First-principles data

In2Al2PAs3 (space group Cm), (010) surface, 8.2 Å film / PBEsol+D3 (remark: doubtful: it includes the strain energy of another functional's geometry) / surface energy γ: 0.8 J m⁻²
Pd2GeSi (0 1 0) (space group P21/m), slab thickness = 7.0 Å / r2SCAN meta-GGA (remark: doubtful: it includes the strain energy of another functional's geometry) / surface energy γ: 1.3 J m⁻²
HfTiN2 (1 1 0) (space group P4/mmm), slab thickness = 4.4 Å / r2SCAN meta-GGA / surface energy γ: 1.6 J m⁻²
rock-salt ScN (space group Fm-3m), (001) surface, 11.3 Å film / LAK (remark: doubtful: it includes the strain energy of another functional's geometry) / surface energy γ: 1.3 J m⁻²
Ge5STe4 (0 1 0) (space group Cm), slab thickness = 4.2 Å / PET-MAD-S 1.6 (machine-learned potential) / surface energy γ: 0.2 J m⁻²
GaIn3As4 (space group R3m), (11-20) surface, 10.8 Å film / DFT (PBE) / surface energy γ: 0.4 J m⁻²
Zr3WRu2Si3 (0 1 0) (space group Amm2), slab thickness = 11.9 Å / DFT (PBE) / surface energy γ: 2.5 J m⁻²
Ta2AsP (space group Imm2), (010) surface, 3.4 Å film / DFT-LDA (remark: doubtful: it includes the strain energy of another functional's geometry) / surface energy γ: 2.2 J m⁻²